Simulation summary

## SrV₂F₁₂ (space group P4̄m2), valence-band holes
HSE06 with spin–orbit coupling results
remark: The holes are so heavy that they may hop rather than move in bands, which the calculation assumes
maximum power factor divided by relaxation time at 300 K: 3.9 ×10¹⁰ W/(m K² s)
maximum power factor divided by relaxation time at 600 K: 6.7 ×10¹⁰ W/(m K² s)
maximum power factor divided by relaxation time at 900 K: 9.8 ×10¹⁰ W/(m K² s)

## Sr₂V₂O₇ (space group C2/m), electrons in the conduction band
r2SCAN with spin–orbit coupling results
maximum power factor divided by relaxation time at 300 K: 15 ×10¹⁰ W/(m K² s)
maximum power factor divided by relaxation time at 600 K: 17 ×10¹⁰ W/(m K² s)
maximum power factor divided by relaxation time at 900 K: 15 ×10¹⁰ W/(m K² s)